AM05 gives Hf2S (space group P63/mmc) (+2.4% uniaxial strain along [11-20]) a near-Fermi-level density of states (DOS, window half-width ≈ 0.2 eV) of 0.432 states/eV per atom, a strain energy per atom of 4.733 meV atom⁻¹ and a σ (uniaxial, tension positive) of 3.548 GPa.
DFT (PBEsol) predicts that Ca2Rh3Cd (space group R-3m) (lattice fixed to that of Ca2Rh3Zn) has a near-Fermi-level density of states (DOS, window half-width ≈ 0.2 eV) of 0.701 states/eV per atom.
LDA+SOC gives HfAu2Zn (space group P4/mmm) a near-Fermi-level density of states (DOS, window half-width ≈ 0.2 eV) of 0.602 states/eV per atom.
DFT (PBEsol) gives NiAs-type PdTe (+2.4% axial strain in the [1-100] direction) a near-Fermi-level density of states (DOS, window half-width ≈ 0.2 eV) of 0.508 states/eV per atom, a strain energy per atom of 2.393 meV atom⁻¹ and a σ (uniaxial, tension positive) of 1.538 GPa.
r2SCAN+rVV10 gives HfTaCSb (space group P63mc) (lattice fixed to that of HfZrCSb) a near-Fermi-level density of states (DOS, window half-width ≈ 0.2 eV) of 0.396 states/eV per atom.
hybrid DFT (HSE06) predicts that FeNiZn2 (space group P4/mmm) has a near-Fermi-level density of states (DOS, window half-width ≈ 0.2 eV) of 0.363 states/eV per atom, a spin polarisation near the Fermi level of -33.30 % and a maximum local spin moment of 3.206 μ_B.
hybrid DFT (HSE06) gives Sr2ZrAlO6 (space group Fm-3m) a near-Fermi-level density of states (DOS, window half-width ≈ 0.2 eV) of 0.379 states/eV per atom.
WC gives TiRhNiCu (space group Pmmm) a near-Fermi-level density of states (DOS, window half-width ≈ 0.2 eV) of 0.274 states/eV per atom and a Fermi-surface average of vF of 2.997 10⁵ m/s.
MS-B86bl predicts that Mn (space group R-3m) (+2% biaxial strain in the (0001) plane, other dimensions held) has a near-Fermi-level density of states (DOS, window half-width ≈ 0.2 eV) of 1.366 states/eV per atom, a Fermi-surface average of vF of 2.772 10⁵ m/s, a strain energy per atom of 14.26 meV atom⁻¹ and an average in-plane normal stress (+ tensile, − compressive) of 12.92 GPa.
rSCAN predicts that CoNiAl2 (space group P4/mmm) has a near-Fermi-level density of states (DOS, window half-width ≈ 0.2 eV) of 0.249 states/eV per atom, a Fermi-surface average of vF of 8.063 10⁵ m/s, a spin polarisation near the Fermi level of 31.90 % and a maximum local spin moment of 0.977 μ_B.
hybrid DFT (HSE06) gives PdAuCuSn2 (space group P3m1) a near-Fermi-level density of states (DOS, window half-width ≈ 0.2 eV) of 0.255 states/eV per atom.
r2SCAN+rVV10 predicts that LaNiCuGa (space group R3m) has a near-Fermi-level density of states (DOS, window half-width ≈ 0.2 eV) of 0.660 states/eV per atom and a Fermi-surface average of vF of 4.147 10⁵ m/s.
sX-LDA gives WAl (space group P4/nmm) a near-Fermi-level density of states (DOS, window half-width ≈ 0.2 eV) of 0.361 states/eV per atom and a Fermi-surface average of vF of 5.938 10⁵ m/s.
PBEsol+SOC predicts that BaMnSnSb (space group Cmcm) (remark: doubtful: the result may owe much to the strain of another method's geometry) has a near-Fermi-level density of states (DOS, window half-width ≈ 0.2 eV) of 0.746 states/eV per atom and a maximum local spin moment of 3.636 μ_B.
DFT (PBEsol) gives Ti3Mo3Ge2Si (space group P-62m) (+2% uniaxial strain along [0001]) a near-Fermi-level density of states (DOS, window half-width ≈ 0.2 eV) of 0.906 states/eV per atom, a strain energy per atom of 3.879 meV atom⁻¹ and a σ (uniaxial, tension positive) of 3.908 GPa.
DFT (LDA) gives Zr3S3SeTe2 (space group Cm) ((001) plane strained biaxially by +1.5%) a near-Fermi-level density of states (DOS, window half-width ≈ 0.2 eV) of 0.433 states/eV per atom.
DFT (PBEsol) predicts that Zr2TiAu (space group P42/mmc) has a near-Fermi-level density of states (DOS, window half-width ≈ 0.2 eV) of 1.065 states/eV per atom, a G_Hill of 63.57 GPa, a VRH-averaged elastic modulus E of 164.8 GPa, a C11 of 245.9 GPa, a C12 of 79.29 GPa and a C13 of 75.66 GPa.
DFT (PBEsol) gives L12 Ni3Ge (space group Pm-3m) ((111) plane strained biaxially by -1.5%) (remark: doubtful: the average over energy may be far from the value at the Fermi level itself, and can even change the other way) a near-Fermi-level density of states (DOS, window half-width ≈ 0.2 eV) of 0.572 states/eV per atom.
hybrid DFT (HSE06) predicts that HfCuSn (space group F-43m) (lattice fixed to that of HfIrSn) has a near-Fermi-level density of states (DOS, window half-width ≈ 0.2 eV) of 0.441 states/eV per atom and a Fermi-surface average of vF of 6.654 10⁵ m/s.
N12 predicts that Cu2Ge2STe3 (space group R3m) (remark: doubtful) has a near-Fermi-level density of states (DOS, window half-width ≈ 0.2 eV) of 0.511 states/eV per atom.
hybrid DFT (HSE06) gives TaNbMo3 (space group R3m) a near-Fermi-level density of states (DOS, window half-width ≈ 0.2 eV) of 0.432 states/eV per atom.
DFT (PBEsol) gives TiRuPtAl (space group F-43m) a near-Fermi-level density of states (DOS, window half-width ≈ 0.2 eV) of 0.946 states/eV per atom and a Fermi-surface average of vF of 2.528 10⁵ m/s.
vdW-DF-C09 predicts that LaCuZn2 (space group R3m) (on the lattice of LaPtZn2) has a near-Fermi-level density of states (DOS, window half-width ≈ 0.2 eV) of 0.720 states/eV per atom and a Fermi-surface average of vF of 3.654 10⁵ m/s.
DFT (LDA) gives YLaSi2 (space group Amm2) a near-Fermi-level density of states (DOS, window half-width ≈ 0.2 eV) of 0.717 states/eV per atom and a Fermi-surface average of vF of 3.078 10⁵ m/s.
SCAN+rVV10 predicts that MoTaAlC (space group P-6m2) has a near-Fermi-level density of states (DOS, window half-width ≈ 0.2 eV) of 0.404 states/eV per atom.
HSEsol predicts that LaIrZn (space group P-6m2) (+0.8% uniaxial strain along [1-100]) has a near-Fermi-level density of states (DOS, window half-width ≈ 0.2 eV) of 0.394 states/eV per atom, a Fermi-surface average of vF of 4.987 10⁵ m/s, a strain energy per atom of -0.045 meV atom⁻¹ and a σ (uniaxial, tension positive) of -0.231 GPa.
DFT (PBEsol) gives W4AuSnC2 (space group P-6m2) a near-Fermi-level density of states (DOS, window half-width ≈ 0.2 eV) of 0.745 states/eV per atom.
r2SCAN+SOC gives Au2AgIn2Sn (space group P-4m2) (-1.5% biaxial strain in the (001) plane) a near-Fermi-level density of states (DOS, window half-width ≈ 0.2 eV) of 0.345 states/eV per atom and an average in-plane normal stress (+ tensile, − compressive) of -0.647 GPa.
DFT (PBEsol) predicts that γ-TiAl (-1% axial strain in the [001] direction) has a near-Fermi-level density of states (DOS, window half-width ≈ 0.2 eV) of 0.906 states/eV per atom, a Fermi-surface average of vF of 3.656 10⁵ m/s, a strain energy per atom of 0.507 meV atom⁻¹ and a σ (uniaxial, tension positive) of -1.108 GPa.
vdW-DF-cx predicts that ZrRh2 (space group Fd-3m) has a near-Fermi-level density of states (DOS, window half-width ≈ 0.2 eV) of 1.044 states/eV per atom.
DFT (PBEsol) predicts that CrRh2 (space group Immm) (lattice fixed to that of MoRh2) has a near-Fermi-level density of states (DOS, window half-width ≈ 0.2 eV) of 1.423 states/eV per atom, a Fermi-surface average of vF of 3.002 10⁵ m/s, a spin polarisation near the Fermi level of 2.96 % and a maximum local spin moment of 0.267 μ_B.
DFT (LDA) gives MgInCu4 (space group F-43m) a near-Fermi-level density of states (DOS, window half-width ≈ 0.2 eV) of 0.440 states/eV per atom.